Computed values

formula, system, theory, remark, "adsorbate-induced work-function shift, Δφ [eV]", unsigned net spin moment of the adsorbate by Hirshfeld population analysis [μ_B]
HfCl₄ adsorbate on the clean (0001) surface of titanium, "non-dissociative adsorption, θ = 0.84 nm⁻²", r²SCAN+rVV10, "may include a change of the slab's magnetic state; the slab's magnetism is unchecked; the slab's magnetism is probably much exaggerated; at best metastable, as a reacted form is lower in r2SCAN+rVV10", -0.23, 0.49